Calculated properties

compound  case  functional  remark  time at which the potential energy reaches its maximum [fs]  distance of the primary knock-on atom (PKA) from its initial position when the potential energy is highest [Å]  Hf–Hf distance of closest approach in the simulation cell [Å]  shortest Hf-O interatomic distance in the supercell during the trajectory [Å]  O–O distance of closest approach in the simulation cell [Å]
HfO2  primary knock-on oxygen atom, monoclinic baddeleyite structure, axes a < b < c, β = 99°, bonded to 4 Hf, 192-atom cell at 0 K, kicked along [0.99 -1 -0.94], 71° from pointing at a bonded neighbour, on a line that passes 0.1 Å from the O atom 3.6 Å ahead, one trajectory after a recoil of 14.3 eV  r²SCAN molecular dynamics  may be off, as a trajectory didn't conserve energy well  62.9  3.12  3.05  1.84  1.43